{"compound": "orthorhombic bismuth metasilicate", "space_group": "Cmc2₁", "method": "r²SCAN's harmonic phonons", "zero-point shift of the gap at a fixed lattice, with r2SCAN's phonons [meV]": -362, "shift of the gap at 300 K at a fixed lattice, with r2SCAN's phonons [meV]": -464}
{"compound": "karrooite (magnesium dititanate)", "method": "r²SCAN's harmonic phonons", "zero-point shift of the gap at a fixed lattice, with r2SCAN's phonons [meV]": -529, "shift of the gap at 300 K at a fixed lattice, with r2SCAN's phonons [meV]": -572}